Computed values

rhombohedral Ir6Pt (R-3m), under uniaxial strain of +0.5% in the [0001] direction | PBE | mean transverse strain -0.113 %